Computed values

Calculations on an In atom (with a share of the trapped electrons; neighbours O at 2.18, 2.23, 2.24, 2.29 and 2.47 Å; nearest metal In at 2.87 Å; 3.51 Å from the defect) at interstitial H (charge -1; as a hydroxyl; nearest metals Ga at 2.4 Å, In at 2.5 Å, In at 2.7 Å, In at 2.7 Å and In at 2.8 Å) in amorphous InGaO_x (In/Ga = 2/1) with r²SCAN ΔSCF (remark: not checked against measurements; a learned potential made the glass; metals trap two of the electrons, and in HSE06 such forms are almost never as stable as charge +1; without the cell's charged background, about 0.2 eV higher per unit of positive charge) yield an In 3d binding energy relative to the average for indium in the defect-free film of -0.16 eV.
With r²SCAN ΔSCF, we obtain for an In atom (neighbours O at 2.02, 2.03, 2.06 and 2.14 Å; nearest metal In at 3.22 Å; 2.37 Å from the defect) at an O vacancy (charge +2; the missing O was bonded to 4 In; nearest metals In at 2.2 Å, In at 2.4 Å, In at 2.5 Å, In at 2.5 Å and In at 3.0 Å) in amorphous In-Ga-Zn oxide (In:Ga:Zn = 3:2:1) (remark: not checked against measurements; a learned potential made the glass; without the cell's charged background, about 0.2 eV higher per unit of positive charge) an In 3d binding energy relative to the average for indium in the defect-free film of 0.48 eV.
Calculations on beryllium on the gallium site paired with indium on the gallium site in GaN (charge -1, atom: In with 4 N at 2.09 to 2.13 Å, part of the defect) with r²SCAN ΔSCF (remark: such values missed their lab check, which had only other elements) yield an In 3d BE shift referenced to the indium-on-gallium defect with charge 0 of -0.44 eV, an In 3d initial-state CLS vs. In_Ga (q = 0) of -0.44 eV and a final-state component of the In 3d CLS (vs. In_Ga with q = 0) of 0.00 eV.
With HSE06 ΔSCF on r²SCAN geometries, we obtain for beryllium on the indium site paired with sulfur on the phosphorus site in InP (charge 0, atom: In with 3 P at 2.54 to 2.56 Å and 1 S at 2.64 Å, 2.6 Å from the defect) (remark: such values missed their lab check, which had only other elements; one k-point can split like atoms by about 0.3 eV) an In 3d core-electron binding energy shift (ΔCEBE) relative to the pristine lattice of 0.35 eV.
With LAK ΔSCF on r²SCAN geometries, we obtain for an In atom (with a share of the trapped electrons; neighbours O at 2.13, 2.27, 2.31, 2.34 and 2.49 Å; nearest metal Zn at 2.78 Å; 1.79 Å from the defect) at an O vacancy with one H 2.3 Å away (charge -1; as H on metal; the missing O was bonded to 1 In and 2 Zn; the metals nearest to the vacant site are Zn at 1.5 Å, Zn at 1.6 Å, In at 1.8 Å, In at 3.0 Å and In at 3.7 Å) in amorphous InZnO_x (In/Zn = 5/1) (remark: not checked against measurements; a learned potential made the glass; it may ionize in a larger cell; metals trap two of the electrons, and in HSE06 such forms are almost never as stable as charge +1; without the cell's charged background, about 0.2 eV higher per unit of positive charge) an In 3d binding energy relative to the average for indium in the defect-free film of -0.34 eV.
With r²SCAN ΔSCF, we obtain for an In atom (with a share of the trapped electrons; neighbours O at 2.09, 2.22, 2.26, 2.45 and 2.47 Å; nearest metal Zn at 2.65 Å; 5.4 Å from the defect) at an O vacancy holding one H (charge -1; as H on metal; the missing O was bonded to 1 Ga and 3 Zn; nearest metals Ga at 1.8 Å, Zn at 1.9 Å, Zn at 2.5 Å, Zn at 2.9 Å and Zn at 3.3 Å) in amorphous In-Ga-Zn oxide (In:Ga:Zn = 2:1:3) (remark: not checked against measurements; a learned potential made the glass; it may ionize in a larger cell; metals trap two of the electrons, and in HSE06 such forms are almost never as stable as charge +1; without the cell's charged background, about 0.2 eV higher per unit of positive charge) an In 3d binding energy relative to the average for indium in the defect-free film of -1.12 eV.
Calculations on an In atom (with a share of the trapped electrons; neighbours O at 2.09, 2.18, 2.19 and 2.33 Å; nearest metal Ga at 2.96 Å; 1.95 Å from the defect) at an O vacancy (charge 0; the missing O was bonded to 3 In and 1 Ga; nearest metals Ga at 1.8 Å, In at 2.0 Å, In at 2.0 Å, In at 2.8 Å and In at 3.6 Å) in amorphous InGaO_x (In/Ga = 1/2) with r²SCAN ΔSCF (remark: not checked against measurements; a learned potential made the glass) yield an In 3d binding energy relative to the average for indium in the defect-free film of -0.44 eV.
With LAK ΔSCF on r²SCAN geometries, we obtain for an In atom (with a share of the trapped electrons; neighbours O at 2.18, 2.20, 2.30 and 2.38 Å; nearest metal Ga at 2.70 Å; 1.98 Å from the defect) at an O vacancy (charge 0; the missing O was bonded to 1 In and 3 Ga; nearest metals Ga at 1.4 Å, In at 2.0 Å, Ga at 2.3 Å, Ga at 2.6 Å and Ga at 3.5 Å) in amorphous In-Ga-Zn-O (In:Ga:Zn = 1:2:1) (remark: not checked against measurements; a learned potential made the glass) an In 3d binding energy relative to the average for indium in the defect-free film of -0.06 eV.
With r²SCAN ΔSCF, we obtain for an In atom (with a share of the trapped electrons; neighbours O at 2.13, 2.16 and 2.22 Å; nearest metal In at 3.09 Å; 1.66 Å from the defect) at an O vacancy (charge 0; the missing O was bonded to 2 In and 2 Zn; nearest metals In at 1.7 Å, In at 2.0 Å, Zn at 2.1 Å, Zn at 2.5 Å and In at 3.6 Å) in amorphous InZnO_x (In/Zn = 1/1) (remark: not checked against measurements; a learned potential made the glass) an In 3d binding energy relative to the average for indium in the defect-free film of -0.22 eV.
With r²SCAN ΔSCF, we obtain for an In atom (with a share of the trapped electrons; neighbours O at 2.13, 2.16, 2.22 and 2.23 Å; nearest metal Ga at 2.68 Å; 1.6 Å from the defect) at an O vacancy (charge 0; the missing O was bonded to 2 In and 1 Ga; nearest metals In at 1.6 Å, Ga at 1.6 Å, In at 2.3 Å, In at 3.2 Å and Ga at 3.5 Å) in amorphous InGaO_x (In/Ga = 3/1) (remark: not checked against measurements; a learned potential made the glass) an In 3d binding energy relative to the average for indium in the defect-free film of 0.16 eV.
With r²SCAN ΔSCF, we obtain for an In atom (with a share of the trapped electrons; neighbours O at 2.16, 2.16, 2.26, 2.37 and 2.58 Å; nearest metal In at 2.86 Å; 3.84 Å from the defect) at interstitial H (charge -1; as a hydroxyl; nearest metals In at 2.4 Å, In at 2.5 Å, In at 2.7 Å, In at 2.9 Å and In at 2.9 Å) in amorphous In2O3 (remark: not checked against measurements; a learned potential made the glass; it may ionize in a larger cell; metals trap two of the electrons, and in HSE06 such forms are almost never as stable as charge +1; includes a lasting rearrangement of the glass; without the cell's charged background, about 0.2 eV higher per unit of positive charge) an In 3d binding energy relative to the average for indium in the defect-free film of -0.38 eV.
With r²SCAN ΔSCF, we obtain for indium on the cadmium site paired with a tellurium vacancy defect in CdTe (charge -1, atom: In with 3 Te at 3.10 to 3.16 Å and 2 Cd at 3.66 Å, part of the defect) (remark: such values missed their lab check, which had only other elements) an In 3d BE shift referenced to the indium-on-cadmium defect with charge +1 of -1.49 eV, an In 3d initial-state CLS vs. In_Cd (q = +1) of -1.67 eV and a final-state component of the In 3d CLS (vs. In_Cd with q = +1) of 0.18 eV.
With r²SCAN ΔSCF, we obtain for the nearest metal to an H on metal at interstitial H (charge -1) in amorphous InZnO_x (In/Zn = 1/2) (remark: not checked against measurements; a learned potential made the glass; without the cell's charged background, about 0.2 eV higher per unit of positive charge; most sites probably have a lower form) an In 3d BE shift vs. the defect-free film's In mean (average of 4 In sites) of -0.17 eV, an In 3d XPS binding-energy shift from the element's average in the defect-free film (lowest of 4 sites occupied by In) of -0.33 eV and an In 3d chemical shift with respect to the average In 3d binding energy in the defect-free film, highest of 4 sites where that atom is indium of 0.10 eV.
With LAK ΔSCF on r²SCAN geometries, we obtain for an In atom (with a share of the trapped electrons; neighbours O at 2.18, 2.19, 2.19, 2.21 and 2.53 Å; nearest metal In at 2.86 Å; 3.7 Å from the defect) at interstitial H (charge -1; as a hydroxyl; nearest metals Ga at 2.5 Å, Ga at 2.6 Å, Ga at 2.8 Å, Ga at 3.0 Å and Ga at 3.2 Å) in amorphous In-Ga oxide (In:Ga = 1:5) (remark: not checked against measurements; a learned potential made the glass; metals trap two of the electrons, and in HSE06 such forms are almost never as stable as charge +1; includes a lasting rearrangement of the glass; without the cell's charged background, about 0.2 eV higher per unit of positive charge) an In 3d binding energy relative to the average for indium in the defect-free film of -0.35 eV.
With HSE06 ΔSCF on r²SCAN geometries, we obtain for an In atom (neighbours O at 2.03, 2.08, 2.14 and 2.51 Å; H at 1.78 Å; nearest metal Zn at 2.94 Å; 1.78 Å from the defect) at an O vacancy holding one H (charge +1; as H on metal; the missing O was bonded to 3 In; nearest metals In at 2.0 Å, In at 2.3 Å, In at 3.4 Å, In at 3.6 Å and In at 3.8 Å) in amorphous InZnO_x (In/Zn = 2/1) (remark: not checked against measurements; a learned potential made the glass; without the cell's charged background, about 0.2 eV higher per unit of positive charge) an In 3d binding energy relative to the average for indium in the defect-free film of 0.34 eV.
With r²SCAN ΔSCF, we obtain for an In atom (with a share of the trapped electrons; neighbours O at 2.05, 2.21, 2.36 and 2.43 Å; nearest metal Ga at 2.70 Å; 1.79 Å from the defect) at an O vacancy holding one H (charge -1; as H on metal; the missing O was bonded to 3 In and 1 Ga; nearest metals In at 1.8 Å, Ga at 1.9 Å, In at 2.4 Å, In at 2.8 Å and In at 3.4 Å) in amorphous In-Ga-Zn-O (In:Ga:Zn = 10:1:1) (remark: not checked against measurements; a learned potential made the glass; it may ionize in a larger cell; metals trap two of the electrons, and in HSE06 such forms are almost never as stable as charge +1; without the cell's charged background, about 0.2 eV higher per unit of positive charge) an In 3d binding energy relative to the average for indium in the defect-free film of -0.35 eV.
Calculations on an In atom (bonded to 4 O at 2.03 to 2.11 Å and 1 F at 2.28 Å; bonded to the added F; 1.3 Å into the amorphous InGaZnO4 from the interface) at an O vacancy with added H and F (charge +2; 0.1 Å into the amorphous Al2O3 from the interface) in a stack of amorphous Al2O3 on amorphous InGaZnO4 with r²SCAN ΔSCF on HSE06 geometries (remark: atoms' shifts narrowly missed their lab check; one small model of the interface; includes a wider rearrangement of the stack) yield an indium 3d binding energy minus its average over the interior of the amorphous InGaZnO4 lacking the defect of 0.91 eV.
Calculations on an In atom (neighbours O at 2.09, 2.11, 2.25 and 2.26 Å; H at 1.82 Å; nearest metal Zn at 2.86 Å; 1.82 Å from the defect) at an O vacancy with one H 2.4 Å away (charge -1; as H on metal; the missing O was bonded to 1 In and 2 Zn; the metals nearest to the vacant site are Zn at 1.5 Å, Zn at 1.6 Å, In at 2.4 Å, Zn at 2.8 Å and Zn at 2.9 Å) in amorphous In-Ga-Zn-O (In:Ga:Zn = 5:1:6) with HSE06 ΔSCF on r²SCAN geometries (remark: not checked against measurements; a learned potential made the glass; it may ionize in a larger cell; metals trap two of the electrons, and in HSE06 such forms are almost never as stable as charge +1; without the cell's charged background, about 0.2 eV higher per unit of positive charge) yield an In 3d binding energy relative to the average for indium in the defect-free film of 0.08 eV.
With r²SCAN ΔSCF, we obtain for an In atom (with a share of the trapped electrons; neighbours O at 2.22, 2.23 and 2.26 Å; H at 1.82 Å; nearest metal In at 2.84 Å; 1.82 Å from the defect) at an O vacancy with one H 2.5 Å away (charge -1; as H on metal; the missing O was bonded to 4 In; the metals nearest to the vacant site are In at 1.9 Å, In at 2.0 Å, In at 2.5 Å, In at 2.7 Å and Ga at 3.6 Å) in a-InGaZnO4 (low density, 5.53 g/cc) (remark: not checked against measurements; a learned potential made the glass; metals trap two of the electrons, and in HSE06 such forms are almost never as stable as charge +1; includes a lasting rearrangement of the glass; without the cell's charged background, about 0.2 eV higher per unit of positive charge) an In 3d binding energy relative to the average for indium in the defect-free film of -0.25 eV.
Calculations on a random atom in amorphous InGaO_x (In/Ga = 1/1) (pristine) with r²SCAN ΔSCF (remark: not checked against measurements; a learned potential made the glass) yield an avg. ΔBE(In 3d) (16 sites, vs. mean In BE of the defect-free film) of -0.11 eV, a ΔBE(In 3d) relative to the In mean in the defect-free film (min of 16 sites) of -0.74 eV, an In 3d core-level binding energy shift relative to the In average in the defect-free film (maximum over 16 sites) of 0.51 eV, an intersite spread in the chemical shift of the In 3d photoelectron binding energy (1σ, 16 sites) of 0.28 eV, a ΔE_B(In 3d) relative to the In average in the defect-free film (mean of the 5 sites coordinated to 5 O) of 0.01 eV and a ΔE_B(In 3d) relative to the In average in the defect-free film (mean of the 10 sites coordinated to 6 O) of -0.14 eV.
Calculations on an In atom (with a share of the trapped electrons; neighbours O at 2.15, 2.16, 2.23 and 2.32 Å; nearest metal Ga at 2.97 Å; 1.83 Å from the defect) at an O vacancy (charge 0; the missing O was bonded to 1 In and 2 Ga; nearest metals Ga at 1.8 Å, In at 1.8 Å, Ga at 2.6 Å, Ga at 3.3 Å and Ga at 3.3 Å) in amorphous In-Ga-Zn-O (In:Ga:Zn = 1:4:1) with r²SCAN ΔSCF (remark: not checked against measurements; a learned potential made the glass) yield an In 3d binding energy relative to the average for indium in the defect-free film of -0.54 eV.
Calculations on an In atom (bonded to 6 O at 2.09 to 2.38 Å; 2.3 Å from the defect's centre; 2.8 Å into the amorphous InGa3Zn2O8 from the interface) at interstitial H (charge +1; 0.9 Å into the amorphous InGa3Zn2O8 from the interface) in a stack of bilayer of a-HfO2 on top of a-InGa3Zn2O8 with r²SCAN ΔSCF on HSE06 geometries (remark: atoms' shifts narrowly missed their lab check; one small model of the interface) yield an indium 3d binding energy minus its average over the interior of the amorphous InGa3Zn2O8 lacking the defect of 0.63 eV.
With HSE06 ΔSCF on r²SCAN geometries, we obtain for an In atom (with a share of the trapped electrons; neighbours O at 2.16, 2.19 and 2.40 Å; H at 2.00 Å; nearest metal In at 2.84 Å; 1.63 Å from the defect) at an O vacancy holding one H (charge -1; as H on metal; the missing O was bonded to 3 In and 1 Zn; nearest metals In at 1.6 Å, In at 2.0 Å, Zn at 2.3 Å, In at 2.7 Å and In at 3.6 Å) in amorphous In-Zn oxide (In:Zn = 1:3) (remark: not checked against measurements; a learned potential made the glass; it may ionize in a larger cell; metals trap two of the electrons, and in HSE06 such forms are almost never as stable as charge +1; without the cell's charged background, about 0.2 eV higher per unit of positive charge) an In 3d binding energy relative to the average for indium in the defect-free film of -0.59 eV.
Calculations on an In atom (with a share of the trapped electrons; neighbours O at 2.18, 2.18 and 2.45 Å; nearest metal Zn at 2.77 Å; 3.02 Å from the defect) at interstitial H (charge -1; as a hydroxyl; nearest metals Zn at 2.3 Å, Ga at 2.5 Å, In at 2.7 Å, In at 3.0 Å and Ga at 3.1 Å) in amorphous In-Ga-Zn-O (In:Ga:Zn = 2:3:1) with r²SCAN ΔSCF (remark: not checked against measurements; a learned potential made the glass; it may ionize in a larger cell; metals trap two of the electrons, and in HSE06 such forms are almost never as stable as charge +1; includes a lasting rearrangement of the glass; without the cell's charged background, about 0.2 eV higher per unit of positive charge) yield an In 3d binding energy relative to the average for indium in the defect-free film of -0.86 eV.